DFT (r2SCAN) gives CoNiAl₂ (P2/m) (remark: doubtful: it includes the strain energy of another functional's geometry) a formation energy from the elements of -0.3 eV atom⁻¹. PBE+D3 gives cubic Rb3Bi (Fm-3m) a formation energy from the elements of -0.3 eV atom⁻¹. DFT (LDA) gives PtCo₃Ge₂Si₂ (Pm) (remark: doubtful: it includes the strain energy of another functional's geometry) a formation energy from the elements of -0.5 eV atom⁻¹. SevenNet-l3i5 (machine-learned potential) gives CaZn₃O₄ (P3m1) a formation energy from the elements of -1.7 eV atom⁻¹. DFT (r2SCAN) gives HfZrN (Pm) a formation energy from the elements of -1.4 eV atom⁻¹. DFT-PBEsol predicts that Cr₂MnP₃ (P3̄m1) (remark: doubtful) has a formation energy from the elements of -0.6 eV atom⁻¹. DFT (r2SCAN) gives Cs₄HgP₂ (R3̄m) (remark: doubtful: it includes the strain energy of another functional's geometry) a formation energy from the elements of -0.5 eV atom⁻¹. DFT (LDA) predicts that Ba₄MgCdSn₂ (R3̄m) (remark: doubtful: it includes the strain energy of another functional's geometry) has a formation energy from the elements of -0.5 eV atom⁻¹. SCAN predicts that HfZrCrN₃ (P3m1) (remark: not the ground state; doubtful: it includes the strain energy of another functional's geometry) has a formation energy from the elements of -1.6 eV atom⁻¹. Measurements on ZrTiO4 (Pbcn) find a formation enthalpy of -2024.1 kJ/mol (298 K). DFT (r2SCAN) gives ZrTiO4 (P-4m2) a formation energy from the elements of -3.5 eV atom⁻¹. DFT-PBEsol gives NaLiMn₄S₈ (F4̄3m) a formation energy from the elements of -0.7 eV atom⁻¹. MACE-MPA-0 (machine-learned potential) predicts that NdAu₂Sn₂ (I4/mmm) has a formation energy from the elements of -0.5 eV atom⁻¹. PET-OMAD-S (machine-learned potential) predicts that ZrSn₂PtSe₈ (C2/m) has a formation energy from the elements of -0.6 eV atom⁻¹. PW91 predicts that CdZnTi₂O₆ (R3) (remark: doubtful: it includes the strain energy of another functional's geometry) has a formation energy from the elements of -2.4 eV atom⁻¹. SevenNet-l3i5 (machine-learned potential) predicts that TiCrSb₂ (P3̄m1) has a formation energy from the elements of -0.2 eV atom⁻¹. DFT-PBEsol gives CaYGaO₄ (I4mm) (remark: doubtful: it includes the strain energy of another functional's geometry) a formation energy from the elements of -2.9 eV atom⁻¹. PBE+D3(BJ) predicts that TaSn₄S₉Se (P3m1) has a formation energy from the elements of -0.6 eV atom⁻¹. PBE+D3(BJ) gives GaAlBP3 (P63mc) a formation energy from the elements of 0.1 eV atom⁻¹. rev-vdW-DF2 gives InAuB₂C₂ (P3̄m1) a formation energy from the elements of 0.4 eV atom⁻¹. DFT (r2SCAN) predicts that Nb₃AlC₂ (P6₃/mmc) has a formation energy from the elements of -0.7 eV atom⁻¹. DFT (r2SCAN) predicts that TiFe₃O₆ (R3) (remark: doubtful: it includes the strain energy of another functional's geometry) has a formation energy from the elements of -2.1 eV atom⁻¹. vdW-DF-C09 gives Fe₅ZnO₈ (F4̄3m) (remark: doubtful: it includes the strain energy of another functional's geometry) a formation energy from the elements of -1.5 eV atom⁻¹. DFT-PBE gives CoNiB₂ (Amm2) a formation energy from the elements of -0.3 eV atom⁻¹. DFT-PBEsol predicts that Ti₃CrN₄ (C2/m) has a formation energy from the elements of -1.6 eV atom⁻¹.